{"formula": "InCu3O2", "sg": "Pccm", "case": "neutral O vacancy, 24-atom cell", "xc": "r2SCAN", "mean outward shift of the defect site's first shell of neighbours [Å]": -0.201, "largest shift of a host atom [Å]": 0.894}
{"formula": "CoNbP", "sg": "P31m", "case": "neutral V_P (9-fold site), 27-site supercell", "xc": "r2SCAN", "mean outward shift of the defect site's first shell of neighbours [Å]": -0.098, "largest shift of a host atom [Å]": 0.379}
{"formula": "VW₃S₇Te", "sg": "P3m1", "case": "neutral Te_S (site 2 of 7), 36-site supercell", "xc": "r2SCAN+D3(BJ)", "remark": "doubtful: the result may have an error that comes from the set-up or the analysis", "mean outward shift of the defect site's first shell of neighbours [Å]": 0.154}
{"formula": "Sc2ZrAlC", "sg": "P4/mmm", "case": "neutral Sc vacancy, 30-atom cell", "xc": "r2SCAN", "remark": "doubtful: the cell, or its vacuum, may be too small for this result", "mean outward shift of the defect site's first shell of neighbours [Å]": 0.044}
{"formula": "Ni4GeSi", "sg": "P4mm", "case": "neutral Si vacancy, 24-atom cell", "xc": "r2SCAN", "mean outward shift of the defect site's first shell of neighbours [Å]": 0.041, "largest shift of a host atom [Å]": 0.158}
{"formula": "In₃PdRh₂Mg₃", "sg": "P6̄2m", "case": "neutral V_In, 27-site supercell", "xc": "r2SCAN", "mean outward shift of the defect site's first shell of neighbours [Å]": -0.029, "largest shift of a host atom [Å]": 0.218}
{"formula": "Ca4MgSn3", "sg": "C2/c", "case": "neutral Mg vacancy, 32-atom cell", "xc": "PBEsol", "mean outward shift of the defect site's first shell of neighbours [Å]": -0.039, "largest shift of a host atom [Å]": 0.196}
{"formula": "Ta2Co2AlSb", "sg": "I-42d", "case": "neutral Al vacancy, 24-atom cell", "xc": "r2SCAN", "mean outward shift of the defect site's first shell of neighbours [Å]": 0.055, "largest shift of a host atom [Å]": 0.096}
{"formula": "Al₃MnBa", "sg": "Pm3̄m", "case": "neutral V_Al, 40-site supercell", "xc": "PBEsol", "mean outward shift of the defect site's first shell of neighbours [Å]": -0.044, "largest shift of a host atom [Å]": 0.149}
{"formula": "MgMoF5", "sg": "C2/c", "case": "neutral Mg vacancy, 28-atom cell", "xc": "r2SCAN", "remark": "not the ground state", "mean outward shift of the defect site's first shell of neighbours [Å]": 0.187, "largest shift of a host atom [Å]": 0.418}
{"formula": "Cu₇Au₃", "sg": "P1̄", "case": "neutral Cu_Au (next to 2 Au and 10 Cu), 30-site supercell", "xc": "r2SCAN", "mean outward shift of the defect site's first shell of neighbours [Å]": -0.059, "largest shift of a host atom [Å]": 0.083}
{"formula": "AlCa₂GeP", "sg": "P2₁/m", "case": "neutral V_Al, 30-site supercell", "xc": "r2SCAN", "mean outward shift of the defect site's first shell of neighbours [Å]": 0.071, "largest shift of a host atom [Å]": 0.605}
{"formula": "SnNbTi₂", "sg": "Ama2", "case": "neutral V_Ti (site 1 of 2), 32-site supercell", "xc": "r2SCAN", "mean outward shift of the defect site's first shell of neighbours [Å]": 0.008, "largest shift of a host atom [Å]": 0.191}
{"formula": "Al₄Mo₁₁Nb", "sg": "Amm2", "case": "neutral V_Mo (site 5 of 6), 32-site supercell", "xc": "r2SCAN", "mean outward shift of the defect site's first shell of neighbours [Å]": -0.003, "largest shift of a host atom [Å]": 0.072}
{"formula": "Ru₃Mn₃V₂", "sg": "R3m", "case": "neutral Vac_Mn (next to 3 Mn, 5 Ru and 6 V), 32-site supercell", "xc": "r2SCAN", "remark": "doubtful", "mean outward shift of the defect site's first shell of neighbours [Å]": -0.066, "largest shift of a host atom [Å]": 0.298}
{"formula": "GaBAs₂", "sg": "I4̄2d", "case": "neutral V_As, 64-site supercell", "xc": "r2SCAN", "remark": "doubtful: the result may have an error that comes from the set-up or the analysis", "mean outward shift of the defect site's first shell of neighbours [Å]": 0.401}
{"formula": "Mg2RuH6", "sg": "Fm-3m", "case": "neutral Mg-on-Ru antisite, 72-atom cell", "xc": "PBEsol", "mean outward shift of the defect site's first shell of neighbours [Å]": 0.096, "largest shift of a host atom [Å]": 0.435}
{"formula": "NiCo₈MoTa₂", "sg": "P3m1", "case": "neutral V_Co (next to 6 Co, 2 Mo, 1 Ni and 3 Ta), 36-site supercell", "xc": "PBEsol", "mean outward shift of the defect site's first shell of neighbours [Å]": -0.047, "largest shift of a host atom [Å]": 0.222}
{"formula": "VZrHf₂Se₈", "sg": "P2/m", "case": "neutral Vac_Hf (site 1 of 2), 24-site supercell", "xc": "r2SCAN+D3(BJ)", "mean outward shift of the defect site's first shell of neighbours [Å]": -0.066, "largest shift of a host atom [Å]": 0.153}
{"formula": "BaSn2F5I", "sg": "Pmma", "case": "neutral Ba vacancy, 36-atom cell", "xc": "r2SCAN", "mean outward shift of the defect site's first shell of neighbours [Å]": 0.172, "largest shift of a host atom [Å]": 0.393}
{"formula": "Al₃Zn₄MgCa₂", "sg": "P4̄m2", "case": "neutral Zn_Al (5-fold site), 30-site supercell", "xc": "r2SCAN", "mean outward shift of the defect site's first shell of neighbours [Å]": -0.044, "largest shift of a host atom [Å]": 0.062}
{"formula": "NbTa₂N₃", "sg": "P6₃/mmc", "case": "neutral V_Ta, 48-site supercell", "xc": "r2SCAN", "mean outward shift of the defect site's first shell of neighbours [Å]": 0.029, "largest shift of a host atom [Å]": 0.187}
{"formula": "Rh₆ZrGe₄", "sg": "P6̄m2", "case": "neutral V_Ge (9-fold site), 33-site supercell", "xc": "r2SCAN", "mean outward shift of the defect site's first shell of neighbours [Å]": -0.098, "largest shift of a host atom [Å]": 0.209}
{"formula": "Na2MgZrSe4", "sg": "P2/m", "case": "neutral Se vacancy (next to 1 Mg, 3 Na and 2 Zr), 32-atom cell", "xc": "r2SCAN", "mean outward shift of the defect site's first shell of neighbours [Å]": 0.237, "largest shift of a host atom [Å]": 0.450}